Computed values

Calculations on the (010) facet of monoclinic Ba2Cu(OH)6 (P21/c) (top layer H, then half a plane of O4H2 and BaH) with r2SCAN yield an offset of occupied surface levels above the VB edge of 0.17 eV and an azimuthally averaged tensile surface stress of -0.1 N/m.

Calculations on the (100) facet of orthorhombic Ta3N5 (top layer Ta3N5, then Ta3N5) with r2SCAN yield an offset of occupied surface levels above the VB edge of 0.68 eV and an azimuthally averaged tensile surface stress of 2.7 N/m.

With r2SCAN, we obtain for the (010) facet of orthorhombic Na2PtSe2 (sodium platinum selenide) (Cmc21) (top layer Se, then Na) an offset of occupied surface levels above the VB edge of 0.55 eV and an azimuthally averaged tensile surface stress of -0.2 N/m.

With r2SCAN, we obtain for the (011) surface of B-type AlP3O9 (P21/c) (ending in AlO3 over P) an offset of occupied surface levels above the VB edge of 1.98 eV, a depth of empty surface states below the conduction band minimum of 2.17 eV and an azimuthally averaged tensile surface stress of 1.0 N/m.

With r2SCAN, we obtain for the (111) surface of Mg2Al4Si5O18 (Cccm) (ending in half a plane of O over MgO) an offset of occupied surface levels above the VB edge of 2.11 eV, a depth of empty surface states below the conduction band minimum of 1.14 eV and an azimuthally averaged tensile surface stress of 1.8 N/m.

With r2SCAN, we obtain for the (10-12) facet of hexagonal BaAl(BO3)F2 (P-62c) (top layer F (out of OF), then O (out of OF) and F) an offset of occupied surface levels above the VB edge of 1.64 eV, a depth of empty surface states below the conduction band minimum of 0.80 eV and an azimuthally averaged tensile surface stress of 0.0 N/m.

With r²SCAN+U, we obtain for the (010) surface of Sr2Mn(PO4)(P2O7) (P21/c) (ending in Sr (out of SrMnPO3) over O, O (out of PO3), O, PO2 (out of PO3), MnPO (out of SrMnPO) and 2 O) an offset of occupied surface levels above the VB edge of 0.35 eV, a depth of empty surface states below the conduction band minimum of 0.27 eV and an azimuthally averaged tensile surface stress of 1.2 N/m.

With r²SCAN+U, we obtain for the (01-1) facet of triclinic Cs2Ni(NO3)4 (P-1) (top layer O, then O and 2 Cs) an offset of occupied surface levels above the VB edge of 0.11 eV and an azimuthally averaged tensile surface stress of 0.1 N/m.

With r2SCAN, we obtain for the (02-27) surface of Ba3Sc4O9 (R-3) (ending in Ba (out of Ba3Sc4O7) over O, Ba2Sc4O7 (out of Ba3Sc4O7) and O) an offset of occupied surface levels above the VB edge of 0.25 eV, a depth of empty surface states below the conduction band minimum of 1.22 eV and an azimuthally averaged tensile surface stress of 1.3 N/m.

Calculations on the (10-10) facet of hexagonal La3CrWO6S3 (P63/m) (top layer half a plane of Cr, then S) with r2SCAN yield an offset of occupied surface levels above the VB edge of 0.45 eV, a depth of empty surface states below the conduction band minimum of 0.40 eV and an azimuthally averaged tensile surface stress of 1.8 N/m.

Calculations on the (010) facet of alpha-VO(TeO3) (top layer O, then V, Te and O) with r²SCAN+U yield an offset of occupied surface levels above the VB edge of 0.89 eV and an azimuthally averaged tensile surface stress of -0.5 N/m.

With r2SCAN, we obtain for the (110) surface of Si2ON2 (Cmc21) (ending in SiN over O) an offset of occupied surface levels above the VB edge of 0.18 eV, a depth of empty surface states below the conduction band minimum of 1.07 eV and an azimuthally averaged tensile surface stress of -1.2 N/m.

With r2SCAN, we obtain for the (0001) facet of hexagonal Ba3ZnRu2O9 (barium zinc ruthenium oxide) (P63/mmc) (top layer half a plane of Zn, then 3 O) an offset of occupied surface levels above the VB edge of 0.50 eV and an azimuthally averaged tensile surface stress of -0.7 N/m.

Calculations on the (110) facet of cubic Ni2TiO4 (nickel titanium oxide) (Fd-3m) (top layer half a plane of NiO2, then NiTiO2) with r²SCAN+U yield an offset of occupied surface levels above the VB edge of 0.66 eV, a depth of empty surface states below the conduction band minimum of 0.66 eV and an azimuthally averaged tensile surface stress of 0.9 N/m.

With r2SCAN, we obtain for the (10-14) facet of alpha-AlF3 (top layer F, then AlF) an offset of occupied surface levels above the VB edge of 2.09 eV and an azimuthally averaged tensile surface stress of -0.3 N/m.

With r²SCAN+U, we obtain for the (10-1) facet of monoclinic VP2O7 (P21) (top layer O (out of 3 O), then O, P2O, 2 O (out of 3 O) and O) an offset of occupied surface levels above the VB edge of 0.38 eV and an azimuthally averaged tensile surface stress of -0.1 N/m.

With r2SCAN, we obtain for the (110) facet of fluorite PuO2 (top layer PuO2, then PuO2) an offset of occupied surface levels above the VB edge of 0.20 eV and an azimuthally averaged tensile surface stress of 2.3 N/m.

With r2SCAN, we obtain for the (001) facet of orthorhombic Sr(N3)2 (Fddd) (top layer half a plane of N, then Sr) an offset of occupied surface levels above the VB edge of 0.86 eV and an azimuthally averaged tensile surface stress of -0.3 N/m.

Calculations on the (010) surface of Al5O6(BO3) (Cmc21) (ending in Al over half a plane of O, B, half a plane of O and 2 Al) with r2SCAN yield an offset of occupied surface levels above the VB edge of 0.77 eV and an azimuthally averaged tensile surface stress of 2.5 N/m.

With r²SCAN+U, we obtain for the (01-12) surface of ilmenite-type NiMnO3 (R-3) (ending in O over O and Ni) an offset of occupied surface levels above the VB edge of 0.29 eV, a depth of empty surface states below the conduction band minimum of 0.41 eV and an azimuthally averaged tensile surface stress of 0.3 N/m.

With r2SCAN, we obtain for the (310) facet of monoclinic Ta2MoO6 (tantalum molybdenum oxide) (C2/m) (top layer Mo, then O (out of TaO), O, O, Ta (out of TaO) and O) an offset of occupied surface levels above the VB edge of 0.17 eV and an azimuthally averaged tensile surface stress of -1.7 N/m.

With r2SCAN, we obtain for the (111) facet of normal spinel Mg2TiO4 (Fd-3m) (top layer half a plane of Mg, then 4 O) an offset of occupied surface levels above the VB edge of 0.21 eV, a depth of empty surface states below the conduction band minimum of 1.05 eV and an azimuthally averaged tensile surface stress of -3.7 N/m.

With r2SCAN, we obtain for the (101) surface of GaAl3O6 (P-1) (ending in GaAl over 2 O) an offset of occupied surface levels above the VB edge of 0.49 eV and an azimuthally averaged tensile surface stress of -2.6 N/m.

Calculations on the (103) facet of tetragonal BiOSe (I4/mmm) (top layer OSe, then 2 Bi) with r2SCAN yield an offset of occupied surface levels above the VB edge of 0.21 eV and an azimuthally averaged tensile surface stress of 0.3 N/m.

Calculations on the (110) facet of tetragonal MgV2O4 (magnesium vanadium oxide) (I41/a) (top layer half a plane of Mg, then V2O4, pattern: 1 of 2 that end so) with r²SCAN+U yield an offset of occupied surface levels above the VB edge of 0.19 eV and an azimuthally averaged tensile surface stress of 0.9 N/m.

Calculations on the (14-50) facet of rhombohedral Bi3ScS6 (bismuth scandium sulfide) (R-3) (top layer 3 S, then Bi2S) with r²SCAN+rVV10 yield an offset of occupied surface levels above the VB edge of 0.21 eV and an azimuthally averaged tensile surface stress of -0.2 N/m.

With r2SCAN, we obtain for the (111) facet of kieserite-type ZnSeO4·H2O (top layer H, then H, O, O and O) an offset of occupied surface levels above the VB edge of 0.27 eV and an azimuthally averaged tensile surface stress of 0.6 N/m.

Calculations on the (11-20) facet of rhombohedral BaGeF6 (R-3) (top layer F, then F and F) with r2SCAN yield an offset of occupied surface levels above the VB edge of 0.21 eV and an azimuthally averaged tensile surface stress of 0.6 N/m.

With r2SCAN, we obtain for the (001) facet of monoclinic Sr2BN2I (P21/m) (top layer N, then B) an offset of occupied surface levels above the VB edge of 0.21 eV and an azimuthally averaged tensile surface stress of -0.3 N/m.

Calculations on the (21-34) facet of rhombohedral In3GaO6 (indium gallium oxide) (R-3) (top layer InO, then InO2) with r2SCAN yield an offset of occupied surface levels above the VB edge of 0.87 eV, a depth of empty surface states below the conduction band minimum of 0.17 eV and an azimuthally averaged tensile surface stress of 1.1 N/m.

With r²SCAN+rVV10, we obtain for the (101) facet of triclinic C6H6CdN10O2S (P-1) (top layer 2 O (out of C2H2O2N), then S (out of NS), N (out of NS), N, HN2, C2H2N (out of C2H2O2N) and CHN) an offset of occupied surface levels above the VB edge of 0.66 eV and an azimuthally averaged tensile surface stress of 0.0 N/m.

With r2SCAN, we obtain for the (102) surface of CaNb2O4 (Pbcm) (ending in 2 Nb over Ca) an offset of occupied surface levels above the VB edge of 0.20 eV, a depth of empty surface states below the conduction band minimum of 1.14 eV and an azimuthally averaged tensile surface stress of 0.4 N/m.